Simulation summary

Formula	Symmetry	Case	Functional	Remark	Result
monoclinic La2 Ni3 Si2(001) slab	#12	thickness t = 5.9 Å	PBEsol	-	computed band gap 0.00 eV
cubic Ni2 O4 Si1	#227	Li_Si center, sublattice concentration 1/4	r2SCAN	-	substitution energy 5.48 eV
tetragonal Ga3 In4 N7	#119	C_N center (site 1 of 4), with 7.14% carbon	PBEsol	doubtful	net spin moment of the cell 0.207 μB; largest spin moment on one atom 0.079 μB
monoclinic Fe1 Hg3 Se9 Zn5	#8	near configuration	r2SCAN	-	shortest distance between the two Fe atoms 3.965 Å
orthorhombic Ag5 Au6 In1(001) slab	#71	thickness t = 6.1 Å	HSEsol	doubtful: it includes the strain energy of another functional's geometry	surface energy 1.18 J/m²
monoclinic Ag1 O2 Pt1(010) slab	#12	thickness t = 7.7 Å	PBEsol	-	surface energy 1.71 J/m²
orthorhombic Au1 Mg1 Sr1(001) slab	#62	thickness t = 13.4 Å	MS1	doubtful	density of states within about 0.2 eV of the Fermi level 0.619 states/eV per atom
hexagonal In3 La3 Pt2	#189	-	SCAN+rVV10	-	density of states within about 0.4 eV of the Fermi level 0.586 states/eV per atom
orthorhombic Al2 Au6 Cu1(001) slab	#69	thickness t = 18.6 Å	vdW-DF3-opt1	-	work function 4.95 eV
rhombohedral Ni2 Rh1 Sc4 Zn1	#166	Ru_Rh center, sublattice concentration 1/4	SOGGA	-	substitution energy 0.72 eV
tetragonal Br5 Cl1 Rb2 W1	#107	-	r2SCAN	-	density of states within about 0.4 eV of the Fermi level 0.819 states/eV per atom
Ag3 Au2	-	(0001) slab, ~12 Å thick ({111} of the parent cubic lattice)	HSE06	doubtful	work function 4.58 eV